Simulation summary

- a-Al2O3-La2O3-SrO (18.2 mol% SrO and 10.9 mol% La2O3, balance Al2O3): r2SCAN+rVV10 (remark: a learned potential made the glass) vibrational specific heat (harmonic, T = 500 K) 0.744 kJ/(kg K), vibrational specific heat (harmonic, T = 600 K) 0.779 kJ/(kg K)
- a-Si0.77N0.11H0.12 (ρ = 2.346 g/cm³): r2SCAN+rVV10 (remark: a learned potential made the glass) vibrational specific heat (harmonic, T = 500 K) 0.909 kJ/(kg K), vibrational specific heat (harmonic, T = 600 K) 0.945 kJ/(kg K)
- amorphous Zr92Hf8 oxide: r2SCAN+rVV10 (remark: a learned potential made the glass) vibrational specific heat (harmonic, T = 500 K) 0.515 kJ/(kg K), vibrational specific heat (harmonic, T = 600 K) 0.531 kJ/(kg K)
- Co59B30Fe11 metallic glass: r2SCAN (remark: a learned potential made the glass) vibrational specific heat (harmonic, T = 100 K) 0.220 kJ/(kg K), vibrational specific heat (harmonic, T = 150 K) 0.324 kJ/(kg K), vibrational specific heat (harmonic, T = 200 K) 0.392 kJ/(kg K), vibrational specific heat (harmonic, T = 250 K) 0.438 kJ/(kg K), vibrational specific heat (harmonic, T = 300 K) 0.468 kJ/(kg K), vibrational specific heat (harmonic, T = 400 K) 0.505 kJ/(kg K)
- Fe89Hf11 metallic glass: r2SCAN (remark: a learned potential made the glass; some cells are partly ordered) vibrational specific heat (harmonic, T = 500 K) 0.350 kJ/(kg K), vibrational specific heat (harmonic, T = 600 K) 0.353 kJ/(kg K)
- amorphous Ta70Ti30 oxide: r2SCAN+rVV10 (remark: a learned potential made the glass) vibrational specific heat (harmonic, T = 500 K) 0.410 kJ/(kg K), vibrational specific heat (harmonic, T = 600 K) 0.426 kJ/(kg K)
- a-Ga2O3-ZnO (38.7 mol% ZnO, balance Ga2O3): r2SCAN+rVV10 (remark: a learned potential made the glass) vibrational specific heat (harmonic, T = 100 K) 0.213 kJ/(kg K), vibrational specific heat (harmonic, T = 150 K) 0.312 kJ/(kg K), vibrational specific heat (harmonic, T = 200 K) 0.389 kJ/(kg K), vibrational specific heat (harmonic, T = 250 K) 0.448 kJ/(kg K), vibrational specific heat (harmonic, T = 300 K) 0.492 kJ/(kg K), vibrational specific heat (harmonic, T = 400 K) 0.549 kJ/(kg K)
- amorphous Nb93Si7 oxide: r2SCAN+rVV10 (remark: a learned potential made the glass) vibrational specific heat (harmonic, T = 500 K) 0.591 kJ/(kg K), vibrational specific heat (harmonic, T = 600 K) 0.614 kJ/(kg K)